Task: estimate the r2SCAN+U result for Mn2VF8 (I-42m).
Answer: μ_0M_s 1.04 T

Q: What does DFT (r2SCAN) give for the copper indium chromium sulfide CuInCrS4 (Imma, #74)?
A: The μ_0M_s is 0.18 T and the spin polarization of the density of states at the Fermi level is 72 %.

Q: What does DFT (r2SCAN) give for the La-Co-Rh-Cu compound La8CoRh2Cu (P2/m, #10)?
A: The μ_0M_s is 0.016 T and the spin polarization of the density of states at the Fermi level is 9 %.

Task: estimate the DFT (r2SCAN) result for the lithium actinium plutonium fluoride Li2AcPuF8 (I-4, #82).
Answer: μ_0M_s 0.35 T

Task: estimate the r2SCAN+U result for the silver cobalt chromium fluoride AgCoCrF6 (P-31c, #163).
Answer: μ_0M_s 0.56 T

Task: estimate the DFT (r2SCAN) result for the V-Mn-Ni compound V6MnNi (P4/mmm, #123).
Answer: μ_0M_s 0.070 T and spin polarization of the density of states at the Fermi level -67 %

Q: What does DFT (r2SCAN) give for the Sc-Mn-Zn compound Sc6MnZn5 (Immm, #71)?
A: The μ_0M_s is 0.15 T and the spin polarization of the density of states at the Fermi level is -31 %.

Q: What does DFT (r2SCAN) give for the La-Rh compound La4Rh (Pm, #6)?
A: The μ_0M_s is 0.043 T and the spin polarization of the density of states at the Fermi level is 0.0 %.

Q: What does DFT (r2SCAN) give for the radium zinc rhenium oxide Ra2ZnReO6 (Fm-3m, #225)?
A: The μ_0M_s is 0.084 T and the spin polarization of the density of states at the Fermi level is 100 %.

Q: What does r2SCAN+rVV10 give for the rubidium chromium uranium selenide Rb2CrU2Se6 (C2/m, #12)?
A: The μ_0M_s is 0.27 T.

Q: What does DFT (r2SCAN) give for the cesium thallium plutonium oxide Cs2TlPu3O12 (C2/m, #12)?
A: The μ_0M_s is 0.18 T.

Task: estimate the DFT (r2SCAN) result for the rubidium sodium cadmium fluoride Rb2NaCdF6 (Fm-3m, #225).
Answer: μ_0M_s 0.071 T and spin polarization of the density of states at the Fermi level -100 %

Q: What does DFT (r2SCAN) give for Ba7In4 (P-6m2)?
A: The μ_0M_s is 0.008 T and the spin polarization of the density of states at the Fermi level is 23 %.

Task: estimate the DFT (r2SCAN) result for the Co-Ni-Pt compound CoNi5Pt6 (Immm, #71).
Answer: μ_0M_s 0.66 T and spin polarization of the density of states at the Fermi level -63 %

Q: What does r2SCAN+rVV10 give for Sr2MnSbSe5 (Cmc21, #36)?
A: The μ_0M_s is 0.20 T and the spin polarization of the density of states at the Fermi level is 71 %.

Q: What does r2SCAN+U+rVV10 give for FeTa2F12 (P-1)?
A: The μ_0M_s is 0.23 T.

Task: estimate the r2SCAN+rVV10 result for Cs2PuBr4F2 (C2/m, #12).
Answer: μ_0M_s 0.16 T

Task: estimate the DFT (r2SCAN) result for the Y-Mn-Ni compound YMnNi4 (Cmmm, #65).
Answer: μ_0M_s 0.67 T and spin polarization of the density of states at the Fermi level -41 %

Q: What does DFT (r2SCAN) give for the sodium americium oxide NaAmO2 (I41/amd, #141)?
A: The μ_0M_s is 1.18 T and the spin polarization of the density of states at the Fermi level is 100 %.

Q: What does DFT (r2SCAN) give for K3EuSb2O6 (P-3m1, #164)?
A: The μ_0M_s is 0.30 T.

Task: estimate the DFT (r2SCAN) result for the Ti-Nb-Co compound Ti3NbCo2 (P4/mmm, #123).
Answer: μ_0M_s 0.23 T and spin polarization of the density of states at the Fermi level 6 %

Q: What does DFT (r2SCAN) give for the La-Ag-In compound La4AgIn3 (P4/mmm, #123)?
A: The μ_0M_s is 0.003 T and the spin polarization of the density of states at the Fermi level is 12 %.

Task: estimate the DFT (r2SCAN) result for Ni6PdPt2 (P42/mnm).
Answer: μ_0M_s 0.62 T and spin polarization of the density of states at the Fermi level -67 %

Task: estimate the DFT (r2SCAN) result for Li2IrF6 (P42/mnm).
Answer: μ_0M_s 0.12 T